Computed values

arsenic vacancy (V_As) in the vicinity of the Al2O3/In0.5Ga0.5As(110) interface, 7.1 Å deep in In0.5Ga0.5As, measured from interface 1 (upper (110) face of In0.5Ga0.5As against Al2O3), 2 Ga + 2 In neighbours by HISS (remark: one site in one model; one charge is only metastable; includes a wider rearrangement of the stack; the same calculation in HSE06 missed its lab check) -> transition level above valence band of In0.5Ga0.5As (-1/-2) 1.32 eV, transition level above valence band of In0.5Ga0.5As (-1/-3) 1.25 eV, transition level above valence band of In0.5Ga0.5As (-2/-3) 1.19 eV